Q: What does r2SCAN+rVV10 with HSE06 band edges give for the Ni3Sn4(100) (C2/m)/aluminum nitride (10-10) (P63mc) interface (remark: this method failed a lab check: a barrier's change between two metals on one substrate)?
A: The electron barrier is 3.08 eV and the hole barrier is 2.56 eV.

Task: estimate the r2SCAN+rVV10 with HSE06 band edges result for 1L MoSSe (Se side down) in contact with graphite (remark: this method failed a lab check: a barrier's change between two contacts, against spectra).
Answer: electron barrier 0.890 eV and hole barrier 1.06 eV

Q: What does r2SCAN+rVV10 with HSE06 band edges give for the platinum diselenide (0001) (P-3m1)/zinc sulfide (0001)A (P63mc) [4H polytype] interface (remark: this method failed a lab check: a barrier's change between two metals on one substrate)?
A: The electron barrier is 1.41 eV and the hole barrier is 2.03 eV.

Q: What does r2SCAN+rVV10 with HSE06 band edges give for the titanium(10-10) (P63/mmc)/copper aluminum oxide (01-12) (R-3m) interface (remark: this method failed a lab check: a barrier's change between two metals on one substrate)?
A: The electron barrier is 1.21 eV and the hole barrier is 2.28 eV.

Q: What does r2SCAN+rVV10 with HSE06 band edges give for zirconium(0001)/BaO-terminated barium zirconate (001) (cubic perovskite type)?
A: The electron barrier is 0.433 eV.

Task: estimate the r2SCAN+rVV10 with HSE06 band edges result for P63/mcm Ta5N6(0001) on P-31m CaSb2O6(11-20), fit 3 (remark: this method failed a lab check: a barrier's change between two metals on one substrate).
Answer: electron barrier 0.0171 eV and hole barrier 4.79 eV

Q: What does r2SCAN+rVV10 with HSE06 band edges give for the tantalum dioxide (100) (P42/mnm)/GeAsSe(001) (Pnna) interface (remark: this method failed a lab check: a barrier's change between two metals on one substrate)?
A: The electron barrier is 0.686 eV and the hole barrier is 1.59 eV.

Task: estimate the r2SCAN+rVV10 with HSE06 band edges result for the Pd3Te2(110) (Cmcm)/aluminum nitride (10-10) (P63mc) interface (remark: this method failed a lab check: a barrier's change between two metals on one substrate).
Answer: electron barrier 3.26 eV and hole barrier 2.39 eV

Q: What does r2SCAN+rVV10 with HSE06 band edges give for Fm-3m Ir(100) on Pm-3m SrTiO3(100) (remark: this method failed a lab check: a barrier's change between two metals on one substrate)?
A: The electron barrier is 0.602 eV and the hole barrier is 2.73 eV.

Q: What does r2SCAN+rVV10 with HSE06 band edges give for the Ti2GaC(0001) (P63/mmc)/Ba3P4(010) (Fdd2) interface (remark: this method failed a lab check: a barrier's change between two metals on one substrate)?
A: The electron barrier is 0.432 eV and the hole barrier is 0.639 eV.

Q: What does r2SCAN with HSE06 band edges give for a film of Y3Si5 on aluminum phosphide (001) (remark: this method failed a lab check: a barrier's change between two contacts on one III–V crystal; this method failed a lab check: a barrier's change between two nitrides or other such compounds on Si or Ge)?
A: The electron barrier is 0.448 eV and the hole barrier is 1.81 eV.

Task: estimate the r2SCAN+rVV10 with HSE06 band edges result for the yttrium sesquicarbide (110) (I-43d)/gallium arsenide (110) (F-43m) interface (remark: this method failed a lab check: a barrier's change between two metals on one substrate).
Answer: electron barrier 0.614 eV and hole barrier 0.692 eV

Q: What does r2SCAN with HSE06 band edges give for a film of rhodium on In2AsP(110) (remark: this method failed a lab check: a barrier's change between two contacts on one III–V crystal; this method failed a lab check: a barrier's change between two nitrides or other such compounds on Si or Ge)?
A: The electron barrier is 0.0406 eV and the hole barrier is 0.710 eV.

Q: What does r2SCAN+rVV10 with HSE06 band edges give for the scandium monosulfide (100) (Fm-3m)/lithium antimonide (100) (Fm-3m) interface (remark: this method failed a lab check: a barrier's change between two metals on one substrate)?
A: The electron barrier is 0.713 eV and the hole barrier is 0.315 eV.

Q: What does r2SCAN+rVV10 with HSE06 band edges give for hafnium(0001)/calcium fluoride (110) (fluorite type)?
A: The electron barrier is 2.84 eV.

Task: estimate the r2SCAN+rVV10 with HSE06 band edges result for monolayer MoTe2 on Ru(0001) (remark: this method failed a lab check: a barrier's change between two contacts, against spectra).
Answer: electron barrier 0.736 eV and hole barrier 0.639 eV

Task: estimate the r2SCAN+rVV10 with HSE06 band edges result for the ditungsten carbide (010) (Pbcn)/boron subphosphide (10-11) (R-3m) interface (remark: this method failed a lab check: a barrier's change between two metals on one substrate).
Answer: electron barrier 1.37 eV and hole barrier 1.83 eV

Q: What does r2SCAN+rVV10 with HSE06 band edges give for the ruthenium(10-10) (P63/mmc)/SrBi2O4(100) (C2/m) interface (remark: this method failed a lab check: a barrier's change between two metals on one substrate)?
A: The electron barrier is 0.983 eV and the hole barrier is 2.55 eV.

Task: estimate the r2SCAN+rVV10 with HSE06 band edges result for the silver(111) (Fm-3m)/gadolinium orthogallate (100) (Pnma) interface (remark: this method failed a lab check: a barrier's change between two metals on one substrate; 4f levels left out).
Answer: electron barrier 1.89 eV and hole barrier 3.94 eV

Task: estimate the r2SCAN with HSE06 band edges result for a film of Sc3Si5 on silicon(111).
Answer: electron barrier 0.172 eV and hole barrier 0.947 eV

Task: estimate the r2SCAN+rVV10 with HSE06 band edges result for the titanium nitride (100) (Fm-3m)/zirconia(110) (P21/c) interface (remark: this method failed a lab check: a barrier's change between two metals on one substrate).
Answer: electron barrier 0.895 eV and hole barrier 4.31 eV
Experiment gives TiN on ZrO2 a Schottky barrier for electrons of 2 eV (film, in ZrO2/SrO/ZrO2 capacitor stack, approximate, internal photoemission).

Task: estimate the r2SCAN with HSE06 band edges result for a film of trivanadium silicide on zinc sulfide (001) (remark: this method failed a lab check: a barrier's change between two contacts on one III–V crystal; this method failed a lab check: a barrier's change between two nitrides or other such compounds on Si or Ge).
Answer: electron barrier 1.37 eV and hole barrier 1.99 eV

Task: estimate the r2SCAN+rVV10 with HSE06 band edges result for the vanadium(110) (Im-3m)/germanium telluride (11-20) (R3m) interface (remark: this method failed a lab check: a barrier's change between two metals on one substrate).
Answer: electron barrier 0.185 eV

Q: What does r2SCAN with HSE06 band edges give for a film of lead on germanium(110)?
A: The electron barrier is 0.692 eV and the hole barrier is -0.0392 eV.
As measured, Pb on Ge has a Schottky barrier for electrons of 0.38 eV (300 K).